With AM05, we obtain for a substitutional Hg impurity at the Al site (site 2 of 2) in D022 niobium trialuminide (I4/mmm, tetragonal) (substitution level 1/27) (remark: doubtful: it includes the strain energy of another functional's geometry) a substitution energy of 1.05 eV.

Calculations on a substitutional Rh impurity at the Co site in Pt₃Co (Pm3̄m, cubic) (substitution level 1/8) with HSE06 hybrid DFT (remark: doubtful: it includes the strain energy of another functional's geometry) yield a substitution energy of 1.24 eV.